(101) tetragonal V₅Si₃ surface, 6.3-Å-thick slab | PBEsol | specific surface energy: 2.7 J/m^2
(11-20) SrY₂S₃ surface (space group P-3m1), 5.9-Å-thick slab | SevenNet-l3i5 (machine-learned potential) | specific surface energy: 0.9 J/m^2